First-principles data

With r2SCAN+D3(BJ)-ATM, we obtain for NbSSe<sub>5</sub>Sn<sub>2</sub> (#8) a D(E) averaged from about 0.4 eV below to about 0.4 eV above E<sub>F</sub> of 0.262 states/eV per atom and an alloy formation enthalpy from the C2/m parent compounds NbSn<sub>2</sub>S<sub>6</sub> and NbSn<sub>2</sub>Se<sub>6</sub> of -5.266 meV/atom.